At the HISS level, an O vacancy with 2 N in place of 2 O beside it near the interface of monoclinic HfO2(001) on amorphous SiO2 (d = 0.2 Å from interface 1 into m-HfO2) (remark: one site in one model; a metastable level in HSE06; involves a charge at which two N have bonded as N2 or its anion; a nearby site is lower; a lower state of another sort isn't counted; the defect moves or rebonds away from this site; includes a wider rearrangement of the stack; the same calculation in HSE06 missed its lab check) shows an E(+4/+3) − E_v, m-HfO2 of 2.47 eV.